compound; space group; system; method; remark; result
SnGeSSe3; -; sheet; PW91; doubtful; electron affinity χ 5.8 eV
Sn2AsBr; Amm2, orthorhombic; under 2 GPa pressure; rVV10; -; average band velocity magnitude at EF 4.319 10⁵ m/s
PdAuSn2; P-3m1; -1.5% uniaxial strain along [0001]; GGA-PBE; -; "density of states within about 0.2 eV of the Fermi energy 0.416 states/eV per atom; average band velocity magnitude at EF 8.414 10⁵ m/s; E_strain 1.494 meV/atom; σ_uniaxial (tensile > 0) -1.586 GPa"
diamond-cubic germanium; -; -; GGA-PBE; doubtful; density of states within about 0.4 eV of the Fermi energy 0.039 states/eV per atom
LiAg2Al; Pm-3m, cubic; -; GGA-PBEsol; doubtful: it includes the strain energy of another functional's geometry; ΔE relative to the Fm-3m configuration 66.70 meV/atom
Cd6S2Se3Te; P31m, trigonal; -; TASK; -; theoretical VBM–CBM gap 2.3 eV
MgZnSeTe; Pmm2, orthorhombic; +1% (001) biaxial strain; GGA-PBEsol; without LO-TO splitting; top zone-centre optical mode 279 cm⁻¹
PbSrTi2O6; P4/mmm, tetragonal; under 20 GPa pressure; GGA-PBE; -; orientationally averaged effective hole mass (harmonic average) 0.472 m_0